Simulation summary

compound; symmetry; case; method; remark; formation energy [eV]
Ta2W2SSe7; Pm; neutral Se vacancy (site 7 of 7), 24-atom cell, from the pure elements; BEEF-vdW; doubtful: it includes the strain energy of another functional's geometry; 3.01
rhombohedral ordered Cs0.5Na0.5PbBr3; R3; neutral Li_i, 30-site supercell, all Δμ = 0 relative to the elemental phases; DFT-PBEsol; -; -0.36
cubic Nb2F5; Im-3m; neutral Va_Nb, 42-site supercell, μ_Nb at the Nb-rich limit; PET-MAD-S 1.6 (machine-learned potential); -; 4.33
YNi4In; F-43m; neutral In vacancy, 24-atom cell, from the pure elements; optB86b-vdW; doubtful: it includes the strain energy of another functional's geometry; 1.56
WMoCrC3; P3m1; neutral Mo vacancy, 24-atom cell, from the pure elements; PET-OMat-S (machine-learned potential); -; 5.95
Nb5Mo3; P4/mmm; neutral Nb vacancy (site 2 of 3), 32-atom cell, Nb-rich; DFT-PBEsol; -; 3.97
rhombohedral ScHf4N5; R-3m; neutral Va_N (site 2 of 3), 30-site supercell, all Δμ = 0 relative to the elemental phases; DFT-r2SCAN; doubtful; 3.63
orthorhombic MgPd3O6; Cmmm; neutral Va_O (3-fold site), 40-site supercell, all Δμ = 0 relative to the elemental phases; DFT (LDA); doubtful: it includes the strain energy of another functional's geometry; 2.82